DFT results

Crystal, Symmetry, System, Theory, Result
VTaCN, P-6m2, -, LDA, density of states within about 0.2 eV of the Fermi level 0.533 states/eV per atom; mean Fermi velocity 4.509 10⁵ m/s
Mn2B, I4/mcm, on the lattice of Co2B, PBEsol, density of states within about 0.2 eV of the Fermi level 0.916 states/eV per atom
NbAg4, I4/m, -, LAK, density of states within about 0.2 eV of the Fermi level 0.908 states/eV per atom
V3Al, P4/mmm, -2.4% biaxial strain in the (100) plane, LAK, density of states within about 0.2 eV of the Fermi level 0.748 states/eV per atom; mean Fermi velocity 2.806 10⁵ m/s
Ta2MoPd, Fm-3m, on the lattice of Hf2MoPd, HSE06, density of states within about 0.2 eV of the Fermi level 0.857 states/eV per atom; mean Fermi velocity 4.130 10⁵ m/s
HfCuSn, P63mc, -2% uniaxial strain along [1-100], LDA, density of states within about 0.2 eV of the Fermi level 0.407 states/eV per atom
FeNi2Ge, Fm-3m, -, rMGGAC, density of states within about 0.2 eV of the Fermi level 0.602 states/eV per atom; mean Fermi velocity 4.253 10⁵ m/s; spin polarisation near the Fermi level -40.80 %; largest spin moment on one atom 3.191 μB
Ti3NbCu2, P4/mmm, on the lattice of Ti3NbPd2, WC, density of states within about 0.2 eV of the Fermi level 1.365 states/eV per atom; spin polarisation near the Fermi level 4.93 %; largest spin moment on one atom 0.517 μB